DFT results

## 6-atom palladium cluster supported on monolayer SnS<sub>2</sub> in the 1T phase, energetically preferred flat adsorption geometry
r2SCAN+rVV10 results
remark: the flat form isn't level
shortest Pd-Pd distance within the cluster: 2.72 Å
shortest distance to a surface S atom: 2.26 Å
net Bader charge on the cluster: 0.66 e
net Hirshfeld spin moment on the cluster: 0.0 μB
adhesion energy against the free cluster frozen in this shape (positive if bound): 11.70 eV

## 4-atom Pd nanocluster on a bare rutile TiO<sub>2</sub>(110) support, energetically preferred flat adsorption geometry
r2SCAN+rVV10 results
remark: depends on the slab's thickness
shortest Pd-Pd distance within the cluster: 2.48 Å
shortest distance to a surface O atom: 2.18 Å
net Bader charge on the cluster: 0.53 e
net Hirshfeld spin moment on the cluster: 0.0 μB
adhesion energy against the free cluster frozen in this shape (positive if bound): 4.80 eV